[rev-vdW-DF2//r2SCAN+rVV10] clean Mo(110), reaction Mo(NtBu)2(NMe2)2 → Mo(NtBu)2(NMe2)* + NMe2* (Mo(NtBu)2(NMe2)2 = bis(tert-butylimido)bis(dimethylamido)molybdenum) at a full inhibitor layer of trimethoxy(propyl)silane (bound by Si(nPr)(OMe)3 → SiC5H13O2* + CH2O* + ½ H2; 2.0 per nm²), less one molecule per cell,, 1.54 nm² of surface per supercell (remark: not checked against measurements; the inhibitors move aside, over an unknown barrier): energy change of reaction from isolated reactants to adsorbed products = -1.41 eV
[ωB97M-V//ωB97X-D3(BJ)] gas-phase dissociative electron attachment e⁻ + IrCp(cod) → IrCp⁻ + cod, cod: 1,5-cyclooctadiene (remark: not checked against measurements): Eth (thermochemical, 0 K) = 4.06 eV
[DFT-r2SCAN] glassy InGaZnO₄, H atom (neighbours Zn at 1.73 Å (which has 4 O), Zn at 1.76 Å (4 O), In at 2.35 Å (5 O); nearest O at 2.26 and 2.33 Å) with the most spin in its sphere at interstitial H (charge 0; as H on metal; nearest metals Zn at 1.7 Å, Zn at 1.8 Å, In at 2.4 Å, Zn at 2.5 Å and In at 3.2 Å) (remark: a learned potential made the glass; this form is never the stable one in HSE06): s contribution to the local spin moment in the PAW sphere = 0.185 electrons
[DFT-r2SCAN] Nb (space group Im3̄m), free-standing 0.49 nm diameter [111] nanowire, 3 atoms per unit cell (remark: this method missed its lab check on elements' work functions; magnetic here, unlike the bulk, perhaps spuriously): WF = 3.88 eV
[rev-vdW-DF2] surface reaction Al(CH₃CH(CH₂)CH₃)2(ads) + TaI₅(ads) → Al(CH₃CH(CH₂)CH₃)2I(ads) + TaI₄(ads) on Al-terminated Al₃Ta(110) (remark: this method puts whole depositions too far uphill): ΔEr (each adsorbed species calculated separately) = -1.42 eV
[RPBE-D3//r2SCAN+rVV10] SbEt3 adsorbed on α-cristobalite SiO2(101) with 4.9 single silanols per nm², 0.61 intact molecules per nm² (remark: the same calculation in r2SCAN+rVV10 missed its lab check): E_ads (negative for stable adsorption) = -0.62 eV
[HISS + one-dimensional multiphonon theory with HSE06 coupling] α-Al₂O₃ (space group R3̄c), iridium interstitial (Irᵢ), M_tot = 0 μ_B at q = -1, M_tot = 1 μ_B at q = -2 (remark: the same atoms are lower as another defect; one vibration describes it poorly; such values missed their lab check badly, and real capture can be far faster): electron trapping cross-section at 300 K, direct multiphonon mechanism, trap charge -1 before capture = 1.4e-20 cm²
[DFT-r2SCAN] Cu at the (10-11)[1-210] symmetric tilt grain boundary in hcp Ru, substituting for Ru, 1.52 solute atoms per nm²: shortest copper-ruthenium distance = 2.53 Å, q_Bader(Cu solute) = 0.03 e, dilation normal to the GB plane relative to the clean GB = -0.02 Å
[CCSD(T)//ωB97X-D3(BJ)] the gas-phase dissociative ionization e⁻ + Si(vinyl)F → Si(vinyl)⁺ + F + 2 e⁻ (remark: not checked against measurements): Eth (thermochemical, 0 K) = 13.10 eV
[CCSD(T)//ωB97X-D3(BJ)] e + Ir(O)H → H + IrO+ + 2e (dissociative ionization, gas phase) (remark: not checked against measurements; some of this molecule's thresholds have a large triples correction): Eth (thermochemical, 0 K) = 12.40 eV
[ωB97M-V//ωB97X-D3(BJ)] electron-impact fragmentation of SnClBr gas into the cation SnCl⁺ and the atomic anion Br⁻ (remark: not checked against measurements): Eth (thermochemical, 0 K) = 7.20 eV
[r2SCAN ΔSCF on r2SCAN+rVV10 geometries] gaseous bis(acetylacetonato)palladium (Pd(acac)2), C atom (bonded to O and 2 C; one of 4 alike), molecule in isolation (remark: its lab check passed, but lacked some of these elements): EB(C 1s) (E_vac = 0, calibrated to one experimental line) = 292.04 eV, EB(C 1s) − EB(C 1s of C bonded to 4 H in gas-phase CH₄) = 1.20 eV, initial-state C 1s chemical shift referenced to C bonded to 4 H atoms in the free CH₄ molecule = 2.88 eV, C 1s final-state shift (screening part only) vs. C bonded to 4 H in CH₄(g) = -1.68 eV
[DFT-r2SCAN] 4H-SiC (space group P6₃mc), chlorine–boron complex (Cl_C–B_C), 4H polytype, charge +2, Cs symmetry, local vibrational mode: the only one, mainly a stretch of Si-B (remark: may lie within the host's longitudinal optical band): isotopic shift Δν in the harmonic approximation (¹⁰B relative to ¹¹B at the B atom of the defect) = 31.8 1/cm, Δω_harm (²⁸Si→³⁰Si, one Si at 1.85 Å from defect B) = -4.1 1/cm
[r2SCAN + one-dimensional multiphonon theory with HSE06 coupling] Si-I, oxygen–selenium complex (Oᵢ–Se_Si), M_tot = 0 μ_B at q = +2, M_tot = 1 μ_B at q = +1 (remark: other routes probably dominate; such values missed their lab check badly, and real capture can be far faster): direct non-radiative multiphonon capture cross-section for holes at 300 K, defect initially in charge state +1 = 8.5e-20 cm²
[DFT-r2SCAN] TaN (space group P-6m2), WC-type structure, in tension along [0001], other stresses relaxed (remark: past the first instability in r2SCAN): strain energy at 17.5% tensile strain = 631.0 meV per atom, strain energy at 20% tensile strain = 793.8 meV per atom, strain energy at 22.5% tensile strain = 967.4 meV per atom, strain energy at 25% tensile strain = 1149.7 meV per atom, strain energy at 27.5% tensile strain = 1338.7 meV per atom, strain energy at 30% tensile strain = 1532.5 meV per atom
[DD-PBE0 on HSE06 geometries] zinc-blende GaAs (space group F-43m), vacancy of As, charge +2, spin 1/2, about C3v symmetry, nucleus: As with 4 Ga at 2.41 to 2.48 Å, 2.41 Å from the atom with the most spin, mean of 3 alike (remark: this charge is never the stable one): ⁷⁵As nuclear quadrupole coupling constant = 36.9 MHz, spin-up minus spin-down electron count in the atom's Voronoi cell = 0.017 electrons
[DFT-HSE06] baddeleyite (ZrO₂), tellurium-on-oxygen substitution (Te_O), ground-state structure at each charge state q (remark: the supercell may bias an open shell's anisotropy; not checked against measurements): formation energy change ΔE_form at the VBM for defect charge -1 and a -1.5% hydrostatic change in cell volume = 270 meV, formation energy change ΔE_form at the VBM for defect charge -1 and a +1.5% hydrostatic change in cell volume = -285 meV, formation energy at -2% (001) biaxial strain relative to the unstrained crystal, charge state -1, Fermi level at the valence band maximum = 1079 meV, formation energy at +2% (001) biaxial strain relative to the unstrained crystal, charge state -1, Fermi level at the valence band maximum = -944 meV, strain-induced shift in formation energy for charge state q = -1 with EF at the valence band maximum, uniaxial stress along [100], ε = -1% = 101 meV, strain-induced shift in formation energy for charge state q = -1 with EF at the valence band maximum, uniaxial stress along [100], ε = +1% = -121 meV
[r2SCAN+rVV10] yttrium- and silicon-doped Pca2_1 HfO₂ with the two dopants on 6.25% and 3.12% of the cation sites respectively and 1.56% of the O sites vacant for charge compensation, zero stress, single Hf₂₉Y₂SiO₆₃ SQS cell, homogeneous polarization switching with polar and spacer layers interchanged (remark: includes an atom's hop to another site): average anion displacement during polarization switching, measured against the cations = 0.482 Å, average dynamical charge per anion along the switching path = -1.94 e
[DFT-r2SCAN] O interstitial in an amorphous Ga-Zn mixed oxide (Ga:Zn = 5:1 by moles of metal), at a site where it relaxes in charge state 0 to a peroxide ion, with O–Ga bonds of 1.93 and 1.95 Å on one O and 2.02 and 2.04 Å on the other (remark: a learned potential made the glass; not checked against measurements, and a related check on crystals missed; a single hole may be bound too weakly; one site in one model; includes a lasting rearrangement of the glass): effective correlation energy U = -0.25 eV
[CCSD(T)//ωB97X-D3(BJ)] gas-phase dissociative electron attachment e⁻ + GeH2Me → GeH2 + CH3⁻ (remark: not checked against measurements): Eth (thermochemical, 0 K) = 2.09 eV
[DFT-HSE06] ZrO₂:Y,F (P21/c monoclinic) with 3.12% cation-site Y and 1.56% anion-site F, no applied stress, one SQS realization with cell contents Zr₃₁YO₆₃F (remark: not checked against measurements): shortest pseudocubic lattice parameter = 5.163 Å, pseudocubic lattice parameter bpc, with apc ≤ bpc ≤ cpc = 5.202 Å, longest pseudocubic lattice parameter = 5.334 Å
[r2SCAN+rVV10] a-Si₃N₄ with 4.3 NH₂/nm² and 4.3 NH/nm², reaction N-H* + Ru(EtCp)2 → N-Ru(EtCp)* + EtCpH (Ru(EtCp)2 = bis(ethylcyclopentadienyl)ruthenium), 1.16 nm² of surface per supercell (remark: not checked against measurements; its edge-sharing tetrahedra may be unusually reactive; one patch of a glass that a learned potential made; the slab has a lower form): energy change of reaction from isolated reactants to adsorbed products = 1.08 eV, overall energy change of reaction from isolated reactants to isolated products = 1.74 eV, desorption energy of the gaseous by-product = 0.66 eV
[PBEsol ΔSCF on r2SCAN+rVV10 geometries] HfO₂(1̄11) (monoclinic, clean surface), F atom (bonded to S; one of 5 alike) of intact adsorbed SF6, adsorbed at a surface density of 0.76 × 10¹⁴ per cm² (remark: not checked against measurements; less sure, as electrons probably drifted into a level that the hole pulls down): F 1s core-level shift with respect to S-bound F in gaseous SF₆ = -0.47 eV
[r2SCAN+rVV10//rev-vdW-DF2] reaction ZrI4* → ZrI3* + I* on Si-terminated ZrSi2(021) (axes c < a < b) (remark: the same calculation in rev-vdW-DF2 missed its lab check): activation energy from the adsorbed reactant = 0.06 eV, apparent activation energy relative to the gas-phase reactant = -2.28 eV
[DFT-PBEsol] (336̄2) twinning boundary in the WC-type phase of WC (remark: not checked against measurements): ideal work of separation = 4.90 J/m^2
[HSE06 on r2SCAN+rVV10 geometries] rutile TiO2 with 2 Sc for Ti and 1 O vacancy in 8 formula units, lowest arrangement found, (101) film clamped to the lattice of IrO2, space group P1 (remark: not checked against measurements): calculated band gap = 3.95 eV
[r2SCAN + Boltzmann transport with a constant mean free path] BaAl₂Ge₂ (space group I4/mmm), relaxed using the r2SCAN functional (remark: not checked against measurements): transverse orbital magnetoresistance Δρ/ρ at Bλ = 100 T nm (averaged over three axes) = 3.4 %, transverse orbital magnetoresistance Δρ/ρ at Bλ = 1000 T nm (averaged over three axes) = 93 %, orbital magnetoresistance with field parallel to current (average of three axes, B times mean free path = 100 T nm) = 0.66 %, orbital magnetoresistance with field parallel to current (average of three axes, B times mean free path = 1000 T nm) = 9.5 %
[harmonic transition-state theory on r2SCAN+rVV10//rev-vdW-DF2] dissociation of adsorbed CH₃C into adsorbed CH₃ and adsorbed C on the Si-terminated (112) surface of tetragonal MoSi₂ (remark: the same calculation in rev-vdW-DF2 missed its lab check on barriers): log10(kf/s⁻¹) at 200 °C = -12.9, log10(kf/s⁻¹) at 300 °C = -8.3, log10(kf/s⁻¹) at 400 °C = -5.0
[PBE0-D3(BJ)] the gas-phase reaction In(OEt)3 + H2S → In(OEt)2(SH) + EtOH: imaginary frequency of the transition state (absolute value) = 179 1/cm, S···H separation in the TS structure for the bond undergoing scission = 1.440 Å, In···O separation in the TS structure for the bond undergoing scission = 2.070 Å, d(O-H) of the forming bond in the transition state = 1.570 Å, d(In-S) of the forming bond in the transition state = 2.676 Å
[ωB97M-V/SMD//B3LYP-D4] the aqueous cleavage of the Zn-O bond of Zn(OH)(H2O)2-OZn(OH)(H2O)2 (a cluster model of an oxide of In, Ga, Zn or Sn, such as IGZO or ITO) by HO2⁻ (keeping its O-O bond), 3 further explicit waters, etchant at 1 mol/L, a path on which the metal first binds the new group (remark: this method missed its lab check; the change with temperature is unreliable; the metal has fewer neighbors than in many solids, so may react far more easily than its film; the metal may hold too few waters; ωB97M-V's barriers on metals are below measured ones; forms with a further bridge, which can be much lower, were left out): Δ‡G at 80 °C (greatest increase from the reactants or any preceding local minimum) = 23.6 kJ mol⁻¹, log10 of the per-bond transition state theory rate in s⁻¹ at 80 °C in 1 M etchant = 9.4
[LDA on r2SCAN+rVV10 geometries] Mo(110)/wz-Al₀.₆₇Sc₀.₃₃N(0001)/Mo(110) heterostructure under short-circuit conditions, film thickness: 10 cation planes, alloy order: zigzag minority-cation chains, electrodes: bcc Mo strained to the film, interfaces: abrupt, single domain (remark: not checked against measurements): out-of-plane electric field in the film (negative when opposite to the polarization) = 1.6 MV/cm
[r2SCAN-D4//PBE0-D3(BJ)] gas-phase reaction SiMe3(NC4H8) + NH3 → SiMe2(NH2)(NC4H8) + CH4, NC4H8: pyrrolidino (remark: not checked against measurements; the barrier from the reactants' complex may be much higher): one-step activation enthalpy at 298 K relative to the separated reactants = 194.6 kJ mol⁻¹